Calculated properties

Crystal  Symmetry  Case  Method  Theoretical band gap [eV]  measured
Ag₇Al₈Ni  Pm3̄m  -  HSE06  0.00  -
ZrRhAu  I4mm  (110) surface, 12.1 Å film  HSE06  0.00  -
A15 PtV₃  Pm3̄n  -  HSE03  0.00  band gap 0 eV (A15, a metal, no gap)
P₂RuSc₆(101̄0) surface  P6̄2m  18.5 Å thick  HSE06  0.00  -
TaMo  I4/mmm  (110) surface, 14.4 Å film  r2SCAN  0.00  -
Ga2NP  Cm  (010) surface, 7.0 Å film  HSE06  1.57  -
YCo2Ga2  I4/mmm  (100) surface, 4.0 Å film  r2SCAN  0.00  -
Br₃GeIn(101̄1) surface  R3̄  12.2 Å thick  HSE06  2.39  -